Within HSE06, interstitial ruthenium (Ru$_{\mathrm{i}}$) in diamond cubic Si (Fd-3m, no. 227) (charge -1, spin 1/2, about D2d symmetry, nucleus: Si with 4 Si at 2.35 to 2.36 Å, 4.48 Å from the atom with the most spin, mean of 4 alike) (remark: the isotropic part lacks core polarization) is found to have an isotropic ²⁹Si hyperfine coupling a of 4.03 MHz and an axial ²⁹Si hyperfine coupling b (A∥ = a + 2b) of -0.45 MHz.

Within HSE06, fluorine incorporated on the carbon sublattice (F$_{\mathrm{C}}$) in 4H-SiC (4H polytype, charge 0, spin 1/2, on the quasi-cubic site of C, about Cs symmetry, nucleus: Si with 4 C at 1.88 to 1.89 Å, 4.93 Å from the atom with the most spin, mean of 2 alike) (remark: the isotropic part lacks core polarization) is found to have an isotropic ²⁹Si hyperfine coupling a of -21.3 MHz and an axial ²⁹Si hyperfine coupling b (A∥ = a + 2b) of -1.21 MHz.

Within HSE06, oxygen incorporated on the nitrogen sublattice (O$_{\mathrm{N}}$) in β-Si$_{3}$N$_{4}$ (P6$_{3}$/m, no. 176) (charge -2, spin 1/2, on the N site with 3 Si at a mean 1.74 Å, about C1 symmetry, nucleus: Si with 1 O at 1.68 Å and 3 N at 1.79 to 1.83 Å, 2.92 Å from the atom with the most spin) (remark: this charge is never the stable one; the isotropic part lacks core polarization) is found to have an isotropic ²⁹Si hyperfine coupling a of -308 MHz and an axial ²⁹Si hyperfine coupling b (A∥ = a + 2b) of -17.9 MHz.

The vacancy-vacancy pair (V$_{\mathrm{Si}}$–V$_{\mathrm{N}}$) in sinoite (Si$_{2}$N$_{2}$O) (charge 0, spin 1/2, about C1 symmetry, nucleus: Si with 1 O at 1.63 Å and 3 N at 1.72 to 1.73 Å, 3.71 Å from the atom with the most spin) was studied in PBEsol on HSE06 geometries (remark: the isotropic part lacks core polarization), where its isotropic ²⁹Si hyperfine coupling a equals 1.86 MHz and its axial ²⁹Si hyperfine coupling b (A∥ = a + 2b) equals -0.26 MHz.